F⁻-induced Ge–H bond scission in the SiGe model cluster Ge(SiH3)(OH)2–H in water (3 extra explicit H2O, [etchant] = 1 M, associative alternative to the lowest pathway found) was studied in ωB97M-V/SMD//B3LYP-D4 (remark: this method missed its lab check; ωB97M-V's barriers for Ge and SiGe are far above those from measured etch rates), where its Gibbs energy of activation at 25 °C taken as the largest increase from the reactants or any preceding minimum equals 144.0 kJ/mol.

Within PBE0-D3(BJ)/SMD//B3LYP-D4, the aqueous cleavage of the Si-F bond of Si(OSiH3)3-F (a cluster model of fluorinated SiO2) by water (helped by NH4⁺) (3 further explicit waters, etchant at 1 mol/L, associative path) (remark: this method missed its lab check) is found to have a Gibbs energy of activation at 25 °C taken as the largest increase from the reactants or any preceding minimum of 83.7 kJ/mol and a log10 of the Eyring rate constant per bond (s⁻¹) at 25 °C and 1 M etchant of -1.9.

Within ωB97M-V/C-PCM//B3LYP-D4, the aqueous oxidation of the Si-Si bond of SiH2(OH)-Si(SiH3)3 (a cluster model of silicon) by peracetic acid (3 further explicit waters, etchant at 1 mol/L, an alternative to the lowest path found, multistep oxidation) (remark: this method missed its lab check) is found to have a Gibbs energy of activation at 25 °C taken as the largest increase from the reactants or any preceding minimum of 86.0 kJ/mol.

the aqueous cleavage of the Sn-O bond of Sn(OH)3-OSn(OH)3 (a cluster model of SnO2) by HF (4 further explicit waters, etchant at 1 mol/L, an alternative to the lowest path found, a path on which the metal first binds the new group) was studied in r2SCAN-D4/SMD//B3LYP-D4 (remark: this method missed its lab check; the metal has fewer neighbors than in many solids, so may react far more easily than its film; the metal may hold too few waters; ωB97M-V's barriers on metals are below measured ones; forms with a further bridge, which can be much lower, were left out), where its Gibbs energy of activation at 25 °C taken as the largest increase from the reactants or any preceding minimum equals 60.9 kJ/mol.